NiAl(110) slab with one C atom substituted at the Al site 2.1 Å below its Al/Ni-terminated surface, C does not stay on-site when relaxed
functional: RPBE on rescaled rev-vdW-DF2 geometries
remark: the same calculation in rev-vdW-DF2 missed its lab check on pure metals; metastable, as a structure with a displaced host atom lies lower
substitutional incorporation energy (C supplied by gaseous CH4 minus 2 H2, displaced Al going to crystalline Al): 4.97 eV

amorphous In-Ga-Zn oxide (In:Ga:Zn = 2:1:1), Ga atom (bonded to 4 O; 2.61 Å from the defect) at an O vacancy holding two H (charge 0; as two H on metals; the missing O was bonded to 2 Ga and 1 Zn; nearest metals Ga at 1.9 Å, Zn at 1.9 Å, Ga at 2.2 Å, Ga at 2.8 Å and In at 3.6 Å)
functional: LAK on r²SCAN geometries
remark: such values missed their lab check; a learned potential made the glass; includes a lasting rearrangement of the glass; the sign means little, as η is near 1
C_Q(⁷¹Ga): 15.9 MHz

β-Ga2O3:Ce (C2/m) with [Ce] = 1.6×10²¹ cm⁻³ (4.17% of the Ga sites), r2SCAN cell dimensions of the dopant-free crystal, periodic neutral dopants on 6-coordinate sites with O ligands, local point group m, spin-orbit effects excluded
functional: LAK on r²SCAN geometries
remark: not checked against measurements; dopant states pin the Fermi level, so the carrier count is an estimate
mean energy of the second-lowest majority-spin Ce f level in the conduction band (above the valence band edge): 5.59 eV
bottom of the second-lowest majority-spin Ce f level in the conduction band (above the valence band edge): 5.16 eV
top of the second-lowest majority-spin Ce f level in the conduction band (above the valence band edge): 5.95 eV
filling of the second-lowest majority-spin Ce f level in the conduction band: 0.0 %
share on Ce of the second-lowest majority-spin Ce f level in the conduction band: 89 %

gas-phase ion-pair formation e⁻ + MoMeCl3 → MoCl3⁻ + CH3⁺ + e⁻
functional: PBE0-D3(BJ)//ωB97X-D3(BJ)
remark: not checked against measurements
thermodynamic energy threshold E_thr at 0 K: 9.86 eV

gaseous ScF3
functional: PBE0-D3(BJ)
dipole moment: 0.00 D
highest occupied molecular orbital eigenvalue, ε_HOMO: -11.20 eV
calculated H-L gap: 8.62 eV
zero-point correction: 14.9 kJ/mol
standard molar entropy at 298 K: 298 J/(mol K)
harmonic wavenumber of the strongest infrared band: 723 cm-1

SiH⁺ formation via neutral loss of NiPr2 from SiH(NiPr2)⁺ in the gas phase
functional: ωB97M-V//ωB97X-D3(BJ)
remark: not checked against measurements
dissociation energy at 0 K: 4.04 eV

fluorine-terminated m-HfO2(-111) with a F surface density of 18.3 nm⁻², ligand transfer F* + Ga(CH3)3 → CH3* + GaF(CH3)2, which hands CH3 to a top Hf atom (originally bonded to 5 F and 3 O), 1.31 nm² surface cell
functional: HSE06-D3(BJ)//r²SCAN+rVV10
remark: r2SCAN+rVV10 missed its lab check on barriers; a lower path may exist; the starting site has a lower form; the surface is metastable, as it has a lower form
Ea from the adsorbed state: 0.65 eV
ΔETS (relative to the separated reactants): 0.01 eV
activation energy of the reverse reaction, measured from the adsorbed products: 0.08 eV
max_(i<j) (Ej − Ei) along the reaction path, including desorption: 1.57 eV

gaseous MoO2(OMe)⁺, singlet, cation of: methoxodioxomolybdenum
functional: ωB97X-D3(BJ)
Hirshfeld charge on Mo: 1.35 e
Hirshfeld charge q per single-atom O ligand on the central Mo: -0.22 e
net Hirshfeld charge on the methoxide ligand: 0.09 e